DFT results

surface decomposition of SiH₂CH₃* to SiHCH₃* + H* on the Si termination of tetragonal-phase MoSi₂(112) | optB88-vdW//rev-vdW-DF2 (remark: the same calculation in rev-vdW-DF2 missed its lab check; the saddle has no imaginary mode on a rigid slab) | activation energy (Ea) relative to the adsorbed reactant state: 0.38 eV
Br–H bond scission in adsorbed HBr on Mo(110) with a Br precoverage of 3.6 × 10^14 cm⁻², slab cell with a surface area of 1.12 nm² | RPBE//rev-vdW-DF2 (remark: the saddle is mainly another motion than the bond's breaking; the reactant is unbound in this method, so this means little) | activation energy (Ea) relative to the adsorbed reactant state: 0.04 eV
reaction Ru(cymene)(chd)* → Ru(cyclo[CH2CHCHCHCHCH])(cymene)* + H* on Ru(0001) precovered with 5.0 H per nm², 1.59 nm² cell, chd: 1,3-cyclohexadiene, cymene: p-cymene | rev-vdW-DF2 (remark: this method missed its lab check on clean surfaces' barriers; the search may have missed a lower arrangement of the layer) | activation energy (Ea) relative to the adsorbed reactant state: 0.81 eV | coverage-induced shift of the transition-state energy from its clean-surface value, both relative to the gas phase: 0.14 eV
the reaction Al(CH3CH(CH2)CH3)(acac)* → Al(acac)* + CH3CH(CH2)CH3* on Al/Sc-terminated Al3Sc(111), acac: acetylacetonate | r2SCAN+rVV10//rev-vdW-DF2 (remark: the same calculation in rev-vdW-DF2 missed its lab check) | activation energy (Ea) relative to the adsorbed reactant state: 1.15 eV
the reaction NO* → N* + O* on Si-terminated C49-TiSi2(021) (axes a < c < b) | optB88-vdW//rev-vdW-DF2 (remark: the same calculation in rev-vdW-DF2 missed its lab check; the surface itself rearranges) | activation energy (Ea) relative to the adsorbed reactant state: 0.03 eV
N-transfer step from adsorbed N₂O to the Ir(111) surface, N₂O* → NO* + N* | r2SCAN+rVV10//rev-vdW-DF2 (remark: the same calculation in rev-vdW-DF2 missed its lab check) | activation energy (Ea) relative to the adsorbed reactant state: 0.38 eV | Ea,app (from the gas-phase reactant): -0.36 eV
bond scission in SiHBr* yielding SiBr* + H* on Si-terminated TiSi(210) (axes chosen so that b < c < a) | rev-vdW-DF2 (remark: this method missed its lab check) | activation energy (Ea) relative to the adsorbed reactant state: 0.48 eV
the reaction Ti(HBr)(NH2)Br2* → Ti(NH2)Br2* + HBr* on N/Ti-terminated TiN(100) | RPBE//rev-vdW-DF2 (remark: freeing the products takes more than this barrier; only an estimate, as no saddle converged; a reactant or product has no intact minimum) | activation energy (Ea) relative to the adsorbed reactant state: 0.04 eV
elementary step MoOCl₂* → MoCl₂* + O* on β-Mo₂N(001) (Mo/N termination) | RPBE//rev-vdW-DF2 | activation energy (Ea) relative to the adsorbed reactant state: 0.95 eV
SiH₃CH₂CHCH₂* → CH₂CHCH₂* + SiH₃* reaction on silicon-terminated IrSi(011) (axes b < a < c) | r2SCAN+rVV10//rev-vdW-DF2 (remark: the same calculation in rev-vdW-DF2 missed its lab check; a pose with a barely broken bond is lower; it probably has a faster way to split) | activation energy (Ea) relative to the adsorbed reactant state: 1.29 eV
the reaction AlCl3I* → AlCl2I* + Cl* on Al-terminated θ-CuAl2(001) | RPBE//rev-vdW-DF2 | activation energy (Ea) relative to the adsorbed reactant state: 0.17 eV
surface reaction Ta(HBr)(NH)* → Ta(NH)* + HBr* on the N termination of ε-phase TaN(101̄1) | RPBE//rev-vdW-DF2 | activation energy (Ea) relative to the adsorbed reactant state: 0.29 eV
surface reaction SiF₂CH₃_ads → CH₃_ads + SiF₂_ads at the Co/Si-terminated (100) surface of CoSi | optB88-vdW//rev-vdW-DF2 (remark: the same calculation in rev-vdW-DF2 missed its lab check) | activation energy (Ea) relative to the adsorbed reactant state: 0.84 eV
SiHCH₃* → SiCH₃* + H* on the Si-terminated Mo₃Si(110) surface | rev-vdW-DF2 (remark: this method missed its lab check; the top lies below the separated reactants or products) | activation energy (Ea) relative to the adsorbed reactant state: 0.19 eV
reaction cyclo[C(CH)CHCHCHCH]* → cyclo[CCHCHCHCH]* + CH* on Ni-terminated δ-Ni2Si(100) (axes b < a < c) | rev-vdW-DF2 (remark: this method missed its lab check) | activation energy (Ea) relative to the adsorbed reactant state: 1.98 eV
H-transfer step from adsorbed NH₂N to the Rh(211) surface, NH₂N* → NHN* + H* | optB88-vdW//rev-vdW-DF2 (remark: the same calculation in rev-vdW-DF2 missed its lab check) | activation energy (Ea) relative to the adsorbed reactant state: 0.60 eV
surface reaction Al(N(CH₃)₂)(CH₃O)(ads) → Al(CH₃O)(ads) + N(CH₃)₂(ads) on the Al termination of Al₃Ta(110) | r2SCAN+rVV10//rev-vdW-DF2 (remark: the same calculation in rev-vdW-DF2 missed its lab check) | activation energy (Ea) relative to the adsorbed reactant state: 1.16 eV
decomposition of adsorbed Al(acac)(CH₃)₂ to adsorbed Al(CH₃)₂ and an adsorbed acetylacetonate ligand on the Al/Ir-terminated (110) surface of IrAl, acac: acetylacetonate | optB88-vdW//rev-vdW-DF2 (remark: the same calculation in rev-vdW-DF2 missed its lab check; a bond is so stretched that an adsorbate may be little more than its pieces; the saddle has no imaginary mode on a rigid slab; the barrier may be far too high, as the path may not begin at the reactant's lowest pose; DFT didn't follow the whole path) | activation energy (Ea) relative to the adsorbed reactant state: 1.37 eV
AlCl₂F* → AlCl₂* + F* on the Al-terminated Al₃Ti(110) surface | r2SCAN+rVV10//rev-vdW-DF2 (remark: the same calculation in rev-vdW-DF2 missed its lab check) | activation energy (Ea) relative to the adsorbed reactant state: 0.70 eV | Ea,app (from the gas-phase reactant): -1.59 eV
O-transfer step from adsorbed CCCHCHCHO to the Cu(111) surface, CCCHCHCHO* → CHCHCHCC* + O* | r2SCAN+rVV10//rev-vdW-DF2 (remark: the same calculation in rev-vdW-DF2 missed its lab check) | activation energy (Ea) relative to the adsorbed reactant state: 1.40 eV
the reaction CFO* → CO* + F* on Co(0001) | r2SCAN+rVV10//rev-vdW-DF2 (remark: the same calculation in rev-vdW-DF2 missed its lab check) | activation energy (Ea) relative to the adsorbed reactant state: 0.16 eV
C₂H₅(ads) → CH₃(ads) + CH₂(ads) on Si-terminated t-WSi₂(112) | RPBE//rev-vdW-DF2 | activation energy (Ea) relative to the adsorbed reactant state: 2.69 eV
the reaction CCCHCC* → CCCCC* + H* on Al/Co-terminated CoAl(110) | r2SCAN+rVV10//rev-vdW-DF2 (remark: the same calculation in rev-vdW-DF2 missed its lab check; the slab's lower magnetic state isn't used) | activation energy (Ea) relative to the adsorbed reactant state: 1.73 eV
reaction CCCC* → 2 C2* on Al-terminated γ-TiAl(110) | RPBE//rev-vdW-DF2 | activation energy (Ea) relative to the adsorbed reactant state: 0.87 eV